Relaxed structures from a DFT study of Si on Al's site in Ga3AlAs4 (P-43m)

They can include metastable forms and reference structures, such as a clean host or a free molecule. Learned potentials proposed many of the starting structures, and made any amorphous part.

A periodic cell (Al5As24Ga18Si, charge +1), relaxed in r2SCAN:
48
Lattice="-5.6712 -5.6712 5.6712 -5.6712 5.6712 5.6712 -5.6712 0 -11.3425" pbc="T T T"
As -7.111 1.427 -7.076
Ga -8.516 -2.851 -5.713
Al -5.695 -0.009 -5.659
Ga -8.524 2.841 -5.64
As -9.963 -4.297 -4.299
As -7.114 -1.447 -4.261
As -9.93 1.395 -4.26
As -4.257 1.4 -4.245
Ga -11.31 2.843 -2.857
Ga -11.38 -2.854 -2.849
Ga -8.512 -0.023 -2.837
Ga -2.849 -0.041 -2.842
Ga -5.678 2.815 -2.835
As -9.931 -1.454 -1.44
As -4.289 -1.418 -1.423
As -12.752 1.428 -1.45
As -7.1 1.399 -1.42
As -9.94 4.256 -1.409
Ga -8.516 -2.865 -0.009
Al -11.339 -0.01 -0.032
Al -5.696 -0.01 0.017
Si -0.011 -0.005 -0.006
Ga -8.516 2.819 -0.009
As -7.104 -1.453 1.425
As -12.747 -1.421 1.404
As -1.401 -1.389 1.376
As -9.933 1.4 1.402
As -4.282 1.428 1.432
As -7.093 4.257 1.395
Ga -5.651 -2.852 2.829
Ga -14.188 -0.046 2.82
Ga -8.524 -0.021 2.821
Ga -2.844 0.033 2.828
Ga -11.355 2.813 2.819
Ga -5.72 2.845 2.84
As -9.919 -1.447 4.248
As -4.253 -1.417 4.235
As -12.779 1.399 4.227
As -7.102 1.396 4.243
As -7.064 -4.298 4.281
Al -11.341 -0.007 5.643
Ga -8.514 2.841 5.619
Ga -8.515 -2.853 5.694
Al -5.681 -0.005 5.663
As -7.107 -1.419 7.09
As -9.921 1.426 7.06
Ga -8.518 0.03 8.494
As -9.965 -1.38 9.952

A periodic cell (Al5As24Ga18Si, charge -1), relaxed in r2SCAN with forces of up to 0.13 eV/Å left:
48
Lattice="-5.6712 -5.6712 5.6712 -5.6712 5.6712 5.6712 -5.6712 0 -11.3425" pbc="T T T"
As -7.074 -1.42 -9.887
Ga -8.483 0.032 -8.487
As -9.882 -1.41 -7.076
As -7.074 1.46 -7.072
Al -5.681 0.01 -5.672
Ga -8.547 -2.873 -5.578
Ga -8.489 2.849 -5.622
As -10.042 -4.347 -4.355
As -12.75 -1.408 -4.216
As -7.08 -1.411 -4.244
As -9.92 1.41 -4.245
Ga -11.257 -2.865 -2.866
Ga -5.668 -2.829 -2.829
Ga -14.167 0.03 -2.816
Ga -8.485 0.008 -2.823
Ga -2.82 0.011 -2.823
Ga -11.299 2.842 -2.806
As -7.087 -4.237 -1.41
As -15.574 -1.417 -1.406
As -9.91 -1.401 -1.412
As -4.252 -1.418 -1.415
As -7.076 1.436 -1.41
As -12.756 1.452 -1.397
As -9.899 4.287 -1.409
Ga -8.508 -2.826 0.007
Al -11.347 0.003 -0.005
Al -5.67 -0.011 -0.009
Ga -8.509 2.845 0.004
As -9.934 -4.247 1.41
As -12.76 -1.38 1.449
As -7.079 -1.418 1.428
As -9.923 1.413 1.421
As -4.244 1.388 1.403
As -7.082 4.251 1.412
Ga -11.332 -2.82 2.83
Ga -5.622 -2.809 2.841
Ga -8.494 -0.001 2.846
Ga -14.226 0.104 2.798
Ga -5.648 2.828 2.828
As -7.072 -4.204 4.258
As -9.912 -1.417 4.269
As -7.079 1.411 4.26
Si -6.459 4.899 4.897
Ga -8.498 -2.819 5.715
Al -11.357 -0.011 5.668
Al -5.674 -0.015 5.667
Ga -8.504 2.836 5.691
As -9.941 1.394 7.09

A periodic cell (Al11As48Ga36Si, charge +1), relaxed in r2SCAN:
96
Lattice="5.6712 11.3425 5.6712 5.6712 5.6712 -11.3425 -5.6712 11.3425 -5.6712" pbc="T T T"
As 1.38 18.405 -15.624
Ga 2.842 11.341 -14.168
Ga 0.032 14.187 -14.175
Ga 2.835 16.99 -14.173
As 4.253 12.768 -12.755
As 4.241 18.438 -12.768
As 4.246 24.097 -12.761
As 1.416 15.604 -12.743
Ga 2.831 8.513 -11.304
Al -0.002 11.349 -11.337
Al 5.669 11.357 -11.338
Ga 2.841 14.182 -11.329
Al 0.001 17.023 -11.331
Al 5.668 17.026 -11.34
Ga 2.831 19.851 -11.339
Al 5.666 22.684 -11.342
As 4.25 9.946 -9.92
As 1.412 12.766 -9.922
As 7.084 12.769 -9.924
As -1.415 15.606 -9.923
As 4.253 15.612 -9.923
As 1.414 18.439 -9.919
As 7.095 18.442 -9.914
As 4.253 21.272 -9.926
As 7.086 24.095 -9.921
Ga 2.834 5.709 -8.51
Ga -0.011 8.527 -8.493
Ga 5.631 8.509 -8.502
Ga 8.495 11.338 -8.516
Ga -2.845 11.383 -8.5
Ga 2.828 11.358 -8.495
Ga 0.009 14.196 -8.504
Ga 5.657 14.181 -8.511
Ga 2.83 17.022 -8.5
Ga 8.498 16.991 -8.51
Ga 5.666 19.854 -8.5
Ga 2.838 22.693 -8.511
As 4.246 7.093 -7.072
As 1.414 9.936 -7.08
As 7.086 9.914 -7.102
As -1.405 12.766 -7.089
As 4.253 12.768 -7.081
As 1.41 15.617 -7.073
As 7.069 15.606 -7.089
As 4.247 18.44 -7.083
As 9.95 18.407 -7.057
As 1.414 21.281 -7.092
As 7.095 21.261 -7.08
As 4.258 24.118 -7.1
Ga 2.843 2.854 -5.678
Al -0.001 5.679 -5.667
Ga 2.833 8.525 -5.658
Al 5.68 11.35 -5.682
Al 0.006 11.353 -5.664
Ga -2.84 14.177 -5.705
Ga 2.83 14.188 -5.67
Ga 8.5 14.188 -5.705
Al -0.016 17.022 -5.656
Al 5.656 17.023 -5.668
Ga 2.826 19.86 -5.671
Ga -2.837 8.515 -5.632
As 1.415 7.095 -4.253
As 4.263 9.944 -4.255
As 1.418 12.768 -4.251
As 7.098 12.778 -4.259
As -1.436 15.582 -4.254
As 4.245 15.61 -4.253
As 9.961 15.639 -4.293
As -1.405 9.932 -4.247
As 1.41 18.449 -4.239
As 7.067 18.44 -4.247
As 4.232 21.283 -4.241
Ga 0.034 2.841 -2.83
Ga 2.843 5.686 -2.838
Ga 0.009 8.51 -2.823
Ga 5.668 8.517 -2.836
Ga 2.838 11.351 -2.835
Ga -0.001 14.18 -2.834
Ga 5.666 14.188 -2.842
Ga 2.827 17.021 -2.827
Ga -0.041 19.856 -2.839
As 1.417 4.276 -1.414
As 4.255 7.097 -1.412
As 1.414 9.943 -1.412
As 4.255 12.77 -1.418
As 1.412 15.6 -1.411
As 7.092 15.609 -1.432
As 4.237 18.448 -1.409
As 1.374 21.303 -1.38
Si -0.001 0.014 -0.002
Ga 2.826 8.511 -0.007
Al 5.67 11.351 -0.01
Ga 2.838 14.184 0.002
As 4.248 9.936 1.403
As 7.089 12.77 1.402
As 4.259 15.589 1.431

A periodic cell (Al5As24Ga18Si, charge +1), relaxed in HSE06 with forces of up to 0.11 eV/Å left:
48
Lattice="-5.6712 -5.6712 5.6712 -5.6712 5.6712 5.6712 -5.6712 0 -11.3425" pbc="T T T"
As -7.111 1.427 -7.076
Ga -8.516 -2.851 -5.713
Al -5.695 -0.009 -5.659
Ga -8.524 2.841 -5.64
As -9.963 -4.297 -4.299
As -7.114 -1.447 -4.261
As -9.93 1.395 -4.26
As -4.257 1.4 -4.245
Ga -11.31 2.843 -2.857
Ga -11.38 -2.854 -2.849
Ga -8.512 -0.023 -2.837
Ga -2.849 -0.041 -2.842
Ga -5.678 2.815 -2.835
As -9.931 -1.454 -1.44
As -4.289 -1.418 -1.423
As -12.752 1.428 -1.45
As -7.1 1.399 -1.42
As -9.94 4.256 -1.409
Ga -8.516 -2.865 -0.009
Al -11.339 -0.01 -0.032
Al -5.696 -0.01 0.017
Si -0.011 -0.005 -0.006
Ga -8.516 2.819 -0.009
As -7.104 -1.453 1.425
As -12.747 -1.421 1.404
As -1.401 -1.389 1.376
As -9.933 1.4 1.402
As -4.282 1.428 1.432
As -7.093 4.257 1.395
Ga -5.651 -2.852 2.829
Ga -14.188 -0.046 2.82
Ga -8.524 -0.021 2.821
Ga -2.844 0.033 2.828
Ga -11.355 2.813 2.819
Ga -5.72 2.845 2.84
As -9.919 -1.447 4.248
As -4.253 -1.417 4.235
As -12.779 1.399 4.227
As -7.102 1.396 4.243
As -7.064 -4.298 4.281
Al -11.341 -0.007 5.643
Ga -8.514 2.841 5.619
Ga -8.515 -2.853 5.694
Al -5.681 -0.005 5.663
As -7.107 -1.419 7.09
As -9.921 1.426 7.06
Ga -8.518 0.03 8.494
As -9.965 -1.38 9.952

A periodic cell (Al5As24Ga18Si, net moment 1 μB), relaxed in HSE06:
48
Lattice="-5.6712 -5.6712 5.6712 -5.6712 5.6712 5.6712 -5.6712 0 -11.3425" pbc="T T T"
As -7.105 1.416 -7.072
Ga -8.521 -2.857 -5.708
Al -5.682 -0.012 -5.653
Ga -8.522 2.825 -5.65
As -9.967 -4.288 -4.289
As -7.116 -1.437 -4.264
As -9.932 1.396 -4.258
As -4.246 1.406 -4.245
Ga -11.323 2.836 -2.859
Ga -11.376 -2.86 -2.84
Ga -2.847 -0.051 -2.833
Ga -8.511 -0.021 -2.834
Ga -5.676 2.829 -2.834
As -9.938 -1.438 -1.435
As -4.288 -1.424 -1.414
As -12.753 1.428 -1.442
As -7.094 1.398 -1.423
As -9.943 4.252 -1.413
Ga -8.515 -2.841 -0.012
Al -11.34 -0.01 -0.024
Al -5.698 -0.018 0.01
Ga -8.516 2.824 -0.01
As -12.751 -1.425 1.398
As -7.098 -1.445 1.426
As -9.934 1.396 1.403
As -4.286 1.423 1.424
As -7.094 4.256 1.397
Ga -5.656 -2.863 2.831
Ga -14.19 -0.049 2.817
Ga -8.522 -0.023 2.818
Ga -2.835 0.037 2.817
Ga -11.352 2.828 2.813
Ga -5.711 2.836 2.835
As -4.25 -1.421 4.228
As -12.784 1.406 4.222
As -7.103 1.398 4.242
As -7.072 -4.293 4.28
As -9.921 -1.432 4.251
As -4.295 4.27 4.28
Al -11.354 -0.008 5.639
Ga -8.511 2.832 5.629
Si -5.677 -5.654 5.66
Ga -8.517 -2.855 5.692
Al -5.682 -0.004 5.661
As -7.063 4.281 7.037
As -7.107 -1.425 7.095
As -9.926 1.418 7.058
Ga -8.525 0.03 8.504

A periodic cell (Al5As24Ga18Si, charge -1), relaxed in HSE06:
48
Lattice="-5.6712 -5.6712 5.6712 -5.6712 5.6712 5.6712 -5.6712 0 -11.3425" pbc="T T T"
As -7.067 -1.41 -9.887
Ga -8.482 0.035 -8.484
As -9.877 -1.414 -7.067
As -7.063 1.469 -7.082
Al -5.681 0.015 -5.675
Ga -8.562 -2.885 -5.56
Ga -8.486 2.845 -5.623
As -10.076 -4.383 -4.394
As -7.081 -1.412 -4.25
As -12.74 -1.413 -4.207
As -9.925 1.406 -4.249
Ga -11.232 -2.879 -2.883
Ga -5.67 -2.827 -2.827
Ga -14.161 0.031 -2.81
Ga -8.49 0.004 -2.825
Ga -2.816 0.019 -2.824
Ga -11.299 2.843 -2.807
As -7.09 -4.247 -1.416
As -15.572 -1.409 -1.393
As -9.916 -1.402 -1.41
As -4.244 -1.416 -1.416
As -7.078 1.434 -1.411
As -12.76 1.462 -1.388
As -9.898 4.295 -1.415
Ga -8.505 -2.827 0.003
Al -11.348 0.009 -0.003
Al -5.668 -0.012 -0.011
Ga -8.512 2.846 0.003
As -9.935 -4.244 1.406
As -12.767 -1.37 1.449
As -7.076 -1.419 1.428
As -9.924 1.414 1.424
As -4.245 1.387 1.404
As -7.082 4.248 1.417
Ga -11.338 -2.818 2.826
Ga -5.619 -2.811 2.846
Ga -8.496 -0.005 2.849
Ga -14.244 0.12 2.782
Ga -5.642 2.834 2.836
As -7.064 -4.208 4.268
As -9.917 -1.419 4.273
As -7.079 1.415 4.26
Si -6.456 4.899 4.9
Ga -8.495 -2.817 5.719
Al -11.358 -0.009 5.673
Al -5.677 -0.02 5.666
Ga -8.499 2.839 5.696
As -9.938 1.39 7.093

A periodic cell (Al5As24Ga18Si, charge +1), relaxed in DD-RSH-CAM:
48
Lattice="-5.6712 -5.6712 5.6712 -5.6712 5.6712 5.6712 -5.6712 0 -11.3425" pbc="T T T"
As -7.107 1.423 -7.073
Ga -8.516 -2.852 -5.713
Al -5.695 -0.008 -5.659
Ga -8.524 2.84 -5.641
As -9.966 -4.301 -4.302
As -7.109 -1.443 -4.266
As -9.934 1.391 -4.264
As -4.261 1.396 -4.249
Ga -11.31 2.843 -2.857
Ga -11.379 -2.854 -2.849
Ga -8.513 -0.024 -2.837
Ga -2.849 -0.043 -2.842
Ga -5.678 2.815 -2.836
As -9.936 -1.45 -1.434
As -4.293 -1.413 -1.418
As -12.747 1.423 -1.446
As -7.096 1.395 -1.417
As -9.945 4.261 -1.403
Ga -8.516 -2.866 -0.01
Al -11.339 -0.009 -0.031
Al -5.697 -0.008 0.018
Si -0.012 -0.004 -0.005
Ga -8.516 2.819 -0.01
As -12.742 -1.417 1.399
As -7.099 -1.449 1.421
As -1.397 -1.385 1.371
As -9.937 1.396 1.399
As -4.286 1.424 1.428
As -7.088 4.261 1.39
Ga -5.651 -2.852 2.829
Ga -14.188 -0.047 2.82
Ga -8.524 -0.022 2.82
Ga -2.844 0.032 2.828
Ga -11.355 2.813 2.818
Ga -5.72 2.845 2.84
As -4.258 -1.412 4.24
As -12.775 1.395 4.23
As -7.097 1.392 4.246
As -7.06 -4.302 4.284
As -9.924 -1.442 4.254
Al -11.341 -0.006 5.644
Ga -8.514 2.84 5.618
Ga -8.515 -2.854 5.693
Al -5.681 -0.004 5.663
As -7.103 -1.415 7.085
As -9.925 1.422 7.056
Ga -8.518 0.029 8.493
As -9.969 -1.375 9.958

A periodic cell (Al5As24Ga18Si, charge -1), relaxed in DD-RSH-CAM:
48
Lattice="-5.6712 -5.6712 5.6712 -5.6712 5.6712 5.6712 -5.6712 0 -11.3425" pbc="T T T"
As -7.059 -1.402 -9.888
Ga -8.481 0.037 -8.483
As -9.876 -1.412 -7.064
As -7.06 1.471 -7.079
Al -5.683 0.014 -5.676
Ga -8.567 -2.891 -5.557
Ga -8.486 2.846 -5.62
As -10.093 -4.398 -4.411
As -7.081 -1.412 -4.254
As -9.929 1.402 -4.254
As -4.268 1.422 -4.268
As -12.737 -1.411 -4.207
Ga -11.229 -2.884 -2.888
Ga -5.669 -2.827 -2.827
Ga -14.161 0.034 -2.809
Ga -8.489 0.004 -2.825
Ga -2.814 0.021 -2.822
Ga -11.295 2.845 -2.807
As -7.09 -4.25 -1.417
As -15.573 -1.402 -1.386
As -9.919 -1.402 -1.41
As -4.246 -1.412 -1.413
As -7.076 1.432 -1.408
As -12.758 1.463 -1.385
As -9.898 4.3 -1.412
Ga -8.505 -2.829 0.003
Al -11.348 0.008 -0.005
Al -5.669 -0.013 -0.011
Ga -8.512 2.847 0.004
As -12.764 -1.365 1.448
As -7.073 -1.418 1.427
As -9.927 1.41 1.42
As -4.25 1.384 1.402
As -7.078 4.252 1.417
Ga -11.337 -2.818 2.827
Ga -5.616 -2.811 2.846
Ga -14.25 0.123 2.776
Ga -5.639 2.836 2.838
Ga -8.495 -0.005 2.85
As -7.058 -4.209 4.274
As -9.918 -1.418 4.277
As -7.075 1.414 4.264
Si -6.457 4.898 4.898
Ga -8.494 -2.817 5.722
Al -11.36 -0.01 5.67
Al -5.678 -0.022 5.665
Ga -8.497 2.842 5.699
As -9.94 1.386 7.087

A periodic cell (Al5As24Ga18Si, net moment 1 μB), relaxed in DD-RSH-CAM:
48
Lattice="-5.6712 -5.6712 5.6712 -5.6712 5.6712 5.6712 -5.6712 0 -11.3425" pbc="T T T"
As -7.1 1.411 -7.069
Ga -8.521 -2.857 -5.708
Al -5.683 -0.011 -5.652
Ga -8.522 2.825 -5.65
As -9.97 -4.293 -4.293
As -7.112 -1.433 -4.269
As -9.936 1.391 -4.261
As -4.25 1.402 -4.248
Ga -11.323 2.836 -2.859
Ga -11.376 -2.86 -2.841
Ga -2.847 -0.052 -2.833
Ga -8.511 -0.022 -2.834
Ga -5.676 2.83 -2.835
As -9.943 -1.433 -1.43
As -4.292 -1.419 -1.409
As -12.748 1.424 -1.439
As -7.089 1.394 -1.419
As -9.947 4.256 -1.408
Ga -8.515 -2.841 -0.013
Al -11.34 -0.009 -0.023
Al -5.698 -0.016 0.011
Ga -8.516 2.823 -0.01
As -12.747 -1.421 1.394
As -7.094 -1.441 1.422
As -9.937 1.392 1.4
As -4.29 1.419 1.42
As -7.09 4.26 1.393
Ga -5.655 -2.863 2.83
Ga -14.19 -0.05 2.817
Ga -8.522 -0.024 2.818
Ga -2.835 0.036 2.817
Ga -11.352 2.828 2.812
Ga -5.711 2.837 2.835
As -4.255 -1.416 4.233
As -12.78 1.402 4.225
As -7.098 1.394 4.245
As -7.067 -4.297 4.283
As -9.926 -1.427 4.257
As -4.299 4.275 4.286
Al -11.355 -0.006 5.64
Ga -8.511 2.831 5.629
Si -5.678 -5.653 5.661
Ga -8.517 -2.855 5.691
Al -5.682 -0.002 5.662
As -7.059 4.285 7.032
As -7.102 -1.421 7.09
As -9.929 1.414 7.055
Ga -8.525 0.029 8.504
